DFT results

When the (001) AlPO$_4$ surface (space group P2$_1$, #4) (thickness t = 9.0 Å) is calculated with WC, the E$_{vac}$ − E$_{CBM}$ is 4.1 eV.
We ran vdW-DF2 on the (0001) ilmenite CdSnO$_3$ surface (space group R$\bar{3}$, #148) (thickness t = 15.0 Å) and found that its E$_{vac}$ − E$_{CBM}$ is 5.2 eV.
We ran HSE06 hybrid DFT on the (11$\bar{2}$0) ordered Mg$_{0.5}$Cd$_{0.5}$Se surface (space group R3m, #160) (thickness t = 4.3 Å) and found that its E$_{vac}$ − E$_{CBM}$ is 3.3 eV.
When the (11-20) surface of HfZr2S6 (space group P-3m1) (9.3 Å film) is calculated with GGA-PBE, the E$_{vac}$ − E$_{CBM}$ is 4.6 eV.
When the (11$\bar{2}$0) ordered Cd$_{0.2}$Zn$_{0.8}$S surface (space group R3m, #160) (thickness t = 5.8 Å) is calculated with GGA-PBEsol, the E$_{vac}$ − E$_{CBM}$ is 3.7 eV.
Experimentally, HfO2 (phase not stated) has an electron affinity of 2.7 eV. We ran GGA-PBE on the (100) HfO$_2$ surface (space group P4$_2$/nmc, #137) (thickness t = 5.3 Å) and found that its E$_{vac}$ − E$_{CBM}$ is 2.1 eV.
When the (11$\bar{2}$0) ordered Ge$_{0.75}$Sn$_{0.25}$ surface (space group P3m1, #156) (8.3-Å-thick slab passivated with hydrogen) is calculated with WC, the E$_{vac}$ − E$_{CBM}$ is 3.3 eV.
We ran DFT-LDA on an atomically thin sheet of CdCl$_2$ (space group R$\bar{3}$m, #166) (3 monolayers) and found that its E$_{vac}$ − E$_{CBM}$ is 4.4 eV.
When a (110) thin film of GaSb (thickness ≈ 9 Å, As substituted for the outermost Sb) is calculated with HSE06 hybrid DFT, the E$_{vac}$ − E$_{CBM}$ is 3.8 eV.
When the (11$\bar{2}$0) CsCd$_4$P$_3$ surface (space group R$\bar{3}$m, #166) (thickness t = 10.9 Å) is calculated with HSE06 hybrid DFT, the E$_{vac}$ − E$_{CBM}$ is 3.5 eV.
We ran HSE06 hybrid DFT on the (100) surface of Mg3SSeTe (space group Imm2) (8.5 Å film) and found that its E$_{vac}$ − E$_{CBM}$ is 3.1 eV.
We ran PBE+D3(BJ) on an atomically thin sheet of HfZrN$_2$I$_2$ (space group R3m, #160) (3 monolayers) (remark: doubtful) and found that its E$_{vac}$ − E$_{CBM}$ is 4.2 eV.
We ran GGA-PBEsol on a (100) film of ZrO2 (about 9 Å thick, with Sn for the outermost Zr) and found that its E$_{vac}$ − E$_{CBM}$ is 5.1 eV.
We ran HSE06 hybrid DFT on an atomically thin sheet of TiPBr (space group P3m1, #156) (1-layer-thick film) (remark: doubtful) and found that its E$_{vac}$ − E$_{CBM}$ is 3.8 eV.
When the (10$\bar{1}$0) NaBaBi surface (space group P$\bar{6}$2m, #189) (thickness t = 14.8 Å) is calculated with PBE+D3(BJ), the E$_{vac}$ − E$_{CBM}$ is 2.3 eV.
As measured, SiO2 (phase not stated) has an electron affinity of 0.9 eV. We ran HSE06@PBE on the (001) alpha-cristobalite SiO$_2$ surface (space group P4$_3$2$_1$2, #96) (thickness t = 8.6 Å) and found that its E$_{vac}$ − E$_{CBM}$ is 3.6 eV.